At the DFT-PBEsol level, O8 Ti3 Zr1 (Cm) shows a formation energy of -3.23 eV/atom.